* wurtzite AlN (space group P63mc), Al on N's site, net spin 3 μB at charge +1 and 2 μB at charge 0: r²SCAN (remark: such energies were too low in their lab check) vertical emission energy if radiative (electron capture at charge +1) 1.19 eV, vertical photoionization energy (electron release from charge 0) 2.73 eV, vertical emission energy if radiative (hole capture at charge 0) 2.18 eV, vertical photoionization energy (hole release from charge +1) 3.72 eV